First-principles data

- monoclinic ZrO₂ [P2₁/c, monoclinic], pair made of an Al-on-Zr substitution and an Al-on-Zr substitution, charge -1, spin 1/2, about C1 symmetry, nucleus: Zr with 7 O at 2.03 to 2.33 Å, 2.22 Å from the atom with the most spin: r²SCAN on HSE06 geometries (remark: this charge is never the stable one) ⁹¹Zr nuclear quadrupole coupling constant (NQCC) 34.7 MHz, Voronoi atomic spin population ρ -0.007 electrons